DFT results

compound & symmetry & case & method & remark & result \\
\hline
Rh$_2$CrCd & No. 123 & - & AM05 & - & enthalpy of formation -0.09 eV per atom \\
AuSbTe2 & Amm2 & - & r2SCAN+rVV10 & - & calculated E$_g$ 0.00 eV \\
BiNi8CuSn2 & P3m1 & - & DFT (r2SCAN) & - & mean density of states in a window of roughly ±0.4 eV centred on E$_F$ 0.714 states/eV per atom \\
In2CF2 & R-3m & - & SevenNet-l3i5+D3(BJ) (machine-learned potential) & - & enthalpy of formation -0.90 eV per atom \\
AgAu2Pb & Cmc21 & -2.25% biaxial strain in the (100) plane, other dimensions held & DFT (PBEsol) & - & mean nearest-neighbor separation 2.783 Å; minimum distance from Ag to its nearest neighbors 2.759 Å; maximum first-shell bond length around silver 3.316 Å \\
Al$_5$As$_4$Sb & No. 82 & +0.75% uniaxial strain along [001] & vdW-DF2 & - & electron effective mass m* 0.07 m_e \\
TaRh & P4/nmm & - & PBEsol+SOC & - & mean density of states in a window of roughly ±0.2 eV centred on E$_F$ 0.901 states/eV per atom \\
3R-molybdenum disulfide & No. 160 & +4.5% shear strain between [11-20] and [0001] & r2SCAN+rVV10 & - & strain energy E$_s$ 1.813 meV per atom; shearing stress 0.702 GPa \\
MnTl$_2$F$_4$ & No. 139 & - & LDA+U & - & electron effective mass m* 0.45 m_e \\
Ir$_2$Cr & No. 8 & - & hybrid DFT (HSE06) & - & atomic volume 13.1 Å^3/atom \\
PtZr$_3$Hf$_3$Sb$_2$ & No. 189 & +1% biaxial strain in the (11-20) plane & DFT (PBEsol) & - & mean density of states in a window of roughly ±0.2 eV centred on E$_F$ 0.633 states/eV per atom; strain energy E$_s$ 2.944 meV per atom; direction-averaged in-plane stress σ$_{ip}$ (positive for tension) 2.179 GPa \\
CH$_6$BF$_4$N$_3$ & No. 160 & at 2 GPa & PBEsol+D3(BJ) & - & harmonic average of the effective mass of holes over crystal directions 3.132 m_e \\
In$_6$AsSb$_5$ & No. 25 & - & DFT (r2SCAN) & - & lattice constant a 4.585 Å; lattice parameter b 13.78 Å; lattice parameter c 6.469 Å; mass density 5.577 g/cm3; mean nearest-neighbor separation 2.776 Å \\
Nb$_3$Ta$_5$ & No. 229 & - & r2SCAN+D3(BJ)+SOC & - & atomic volume 17.8 Å^3/atom \\
beta-lithium orthotantalate & - & +2% uniaxial strain along [001], other dimensions held & DFT (r2SCAN) & - & strain energy E$_s$ 2.026 meV per atom; σ (uniaxial, tension positive) 4.229 GPa \\
Pb$_2$Sn$_2$SeTe$_3$ & No. 65 & at 2 GPa & hybrid DFT (HSE06) & - & calculated E$_g$ 0.00 eV \\
Au$_3$Nb & No. 59 & - & SevenNet-0 (machine-learned potential) & - & bulk modulus K 163 GPa \\
K$_2$TeI$_2$Br$_2$ & No. 38 & - & DFT (PBEsol) & doubtful & harmonic average of the effective mass of holes over crystal directions 2.482 m_e \\
Cd$_2$Mg$_2$S$_3$Se & No. 160 & - & PBEsol+D3 & - & calculated E$_g$ 1.73 eV \\
AsSnPS$_6$ & No. 146 & - & LAK & doubtful: it includes the strain energy of another functional's geometry & enthalpy of formation -0.05 eV per atom \\
Sc3IrZn2 & I4/mmm & +1% biaxial strain in the (001) plane & DFT (PBEsol) & - & mean density of states in a window of roughly ±0.4 eV centred on E$_F$ 0.603 states/eV per atom; strain energy E$_s$ 1.633 meV per atom; direction-averaged in-plane stress σ$_{ip}$ (positive for tension) 1.607 GPa \\
Ni$_4$SrBa$_3$O$_8$ & No. 44 & +1% uniaxial strain along [001] & DFT (PBEsol) & - & atomic volume 15.1 Å^3/atom \\
Sc$_3$Zn$_5$ & No. 65 & - & optB88-vdW & - & mean density of states in a window of roughly ±0.2 eV centred on E$_F$ 0.499 states/eV per atom \\
LaFeGa5 & P4/mmm & - & DFT (PBEsol) & not the ground state; doubtful & enthalpy of formation -0.39 eV per atom \\